Simulation summary

formula; symmetry; case; method; remark; result
hexagonal La2O3; P-3m1; Zr on La's site, charge 0, spin 1/2, about Cs symmetry; r²SCAN on HSE06 geometries; this charge is never the stable one; "sum of La atomic spin populations 0.29 electrons; sum of O atomic spin populations 0.41 electrons; sum of Zr atomic spin populations 0.29 electrons"
zircon (ZrSiO4); -; missing O atom adjacent to a La substitutional on Zr, spin-1/2 center with charge -2, near-Cs symmetry; r²SCAN on HSE06 geometries; -; "sum of La atomic spin populations 0.12 electrons; sum of O atomic spin populations 0.22 electrons; sum of Si atomic spin populations 0.12 electrons; sum of Zr atomic spin populations 0.55 electrons"